Simulation summary

hydroxyl-terminated hexagonal La2O3(0001) with a surface OH density of 10.0 nm⁻², Ta atom (in C6H18N3Ta; bonded to 3 N, and to 3 O of the surface) of the adsorbed product of the step O-H* + O-Ta(NMe2)4* → (O)2Ta(NMe2)3* + HNMe2 (earlier: Ta(NMe2)5 binds at O-H and loses NMe2 as HNMe2), adsorption density 0.83 nm⁻² | r²SCAN ΔSCF on r²SCAN+rVV10 geometries (remark: not checked against measurements; one of several forms of this termination; the surface is metastable, as it has a lower form; the product may have lower forms; a little less sure, as it converged slowly; less sure for a transition metal in a compound) | core-level Ta 4f7/2 binding-energy shift (relative to Ta bonded to 5 N in gaseous Ta(NMe2)5): -1.22 eV | final-state (screening) part of the Ta 4f7/2 shift (relative to Ta bonded to 5 N in gaseous Ta(NMe2)5): -0.66 eV
hydroxylated m-ZrO2(-111) slab with 4.5 bridge-bonded OH per nm² of surface, Ta atom (in C12H29N3Ta; bonded to 3 N, and to 2 O of the surface) of the adsorbed product of the step O-H* + Ta(NtBu)(NEt2)3 → O-Ta(NtBu)(NEt2)2* + HNEt2, adsorption density 0.75 nm⁻² | HSE06 ΔSCF on r²SCAN+rVV10 geometries (remark: not checked against measurements; the product may have lower forms; less sure for a transition metal in a compound) | core-level Ta 4f7/2 binding-energy shift (relative to Ta bonded to 4 N in gaseous Ta(NtBu)(NEt2)3): 0.56 eV
bare cubic TaN(100), distorted, surface Ta atom (bonded to 5 N, and to Ru of the adsorbate; level with the adsorbate-free surface's top heavy atom) beside intact adsorbed Ru(EtCp)2, coverage 0.65 per nm² | PBEsol ΔSCF on r²SCAN+rVV10 geometries (remark: its lab check passed, but had no case like this; the thin slab distorts; the surface is metastable, as it has a lower form; a lower magnetic state wasn't used; partly dissociated, with a bond stretched by over 18%; the slab is probably too thin, so it may be 0.4 eV off; a bond of the surface opens) | core-level Ta 4f7/2 binding-energy shift (relative to the substrate's own line): -0.19 eV